Simulation summary

r²SCAN-D4//ωB97X-D3(BJ) predicts that the gas-phase ion-pair formation e⁻ + AuCl(PMe3) → Au(PMe3)⁺ + Cl⁻ + e⁻ (remark: not checked against measurements) has a thermochemical threshold energy at 0 K of 6.76 eV.

rev-vdW-DF2 on r²SCAN+rVV10 geometries predicts that lone K atom on a substrate-free h-BN monolayer with a four-atom hole left by taking out one N and its three nearest neighbours (remark: not checked against measurements; leaving the opening costs more) has a barrier to pass through the sheet from where it lands of 0.55 eV.